Calculations on orthorhombic B2AlSb3 (Imm2) with HSE06@PBE yield a theoretical band-gap energy of 0.78 eV.
With DFT (r2SCAN), we obtain for tetragonal BaCaTi2O6 (P4/mmm) a theoretical band-gap energy of 2.16 eV.
Calculations on orthorhombic Pb3F5I (Cmc21) with DFT-LDA yield a theoretical band-gap energy of 2.96 eV.
With HSEsol, we obtain for Sn2ZrTiO6 (R3m) a theoretical band-gap energy of 3.26 eV.